Calculated properties

1. MgZnSiO4 in Imma: PBE cell parameter a 5.758 Å, lattice parameter b 5.847 Å, cell parameter along the c axis 8.195 Å
2. rock-salt BiSe: PBEsol cell parameter a 6.058 Å, mass per unit volume 8.601 g/cm³, average nearest-neighbor distance ⟨d$_{NN}$⟩ 3.029 Å, average distance between Bi and its 6 nearest neighbours 3.029 Å; vs experiment: a = 5.99 Å (halite, 298 K); BiSe (P-3m1): density = 7.98 g/cm³
3. hexagonal-diamond Ge in P63/mmc, Sn substituting for Ge, 1 in 36: PBEsol cell parameter a 4.023 Å, cell parameter along the c axis 6.636 Å, mean distance between the dopant and its 4 nearest neighbours 2.594 Å, change in cell volume per atom 1.229 %
4. ordered KCl$_{0.6}$Br$_{0.4}$ in C2/m: r2SCAN cell parameter a 15.04 Å, lattice parameter b 4.539 Å, cell parameter along the c axis 11.12 Å, mass per unit volume 2.321 g/cm³, average nearest-neighbor distance ⟨d$_{NN}$⟩ 3.177 Å, conventional unit cell angle β 119.5 degrees
5. HfTiSi4 in Amm2: PBEsol cell parameter a 3.597 Å, lattice parameter b 3.583 Å, cell parameter along the c axis 13.90 Å, mass per unit volume 6.281 g/cm³, average nearest-neighbor distance ⟨d$_{NN}$⟩ 2.520 Å, shortest interatomic distance d$_{min}$ 2.400 Å
6. Sb$_2$S$_3$ in C2/m: r2SCAN+D3(BJ) cell parameter a 14.39 Å, lattice parameter b 3.788 Å, cell parameter along the c axis 9.456 Å
7. Si$_2$CGe in R3m, vanadium atom occupying a Si lattice site (3-fold site), 1 in every 14 substituted: PBE cell parameter a 3.422 Å, cell parameter along the c axis 18.18 Å, mean distance between the dopant and its 3 nearest neighbours 2.204 Å, change in cell volume per atom 0.588 %
8. sodium lithium hydride NaLi$_2$H$_3$ in P-3m1, K$_{Na}$, 1 in every 9 substituted: PBEsol cell parameter a 3.061 Å, cell parameter along the c axis 7.525 Å, mean distance between the dopant and its 6 nearest neighbours 2.449 Å, change in cell volume per atom 2.812 %
9. In3AlP3As in P3m1, Si substituting for P (next to 1 Al and 3 In), 16.7% Si: r2SCAN cell parameter a 4.109 Å, cell parameter along the c axis 13.80 Å, mean distance between the dopant and its 4 nearest neighbours 2.590 Å, change in cell volume per atom 0.929 %
10. Co4AlSiO8 in I-4m2, Ga substituting for Co, 1 in 8: PBE cell parameter a 5.824 Å, cell parameter along the c axis 8.178 Å, mean distance between the dopant and its 6 nearest neighbours 2.015 Å, change in cell volume per atom 0.016 %
11. Sr2TiSnO6 in P4/mmm: PBE cell parameter a 5.687 Å, cell parameter along the c axis 4.042 Å, mass per unit volume 5.562 g/cm³, average nearest-neighbor distance ⟨d$_{NN}$⟩ 2.155 Å, average distance between Sr and its 12 nearest neighbours 2.849 Å
12. Ca4BiSbO in I4mm: PBEsol cell parameter a 4.655 Å, cell parameter along the c axis 16.37 Å, mass per unit volume 4.747 g/cm³, average nearest-neighbor distance ⟨d$_{NN}$⟩ 2.685 Å, average distance between Bi and its 9 nearest neighbours 3.308 Å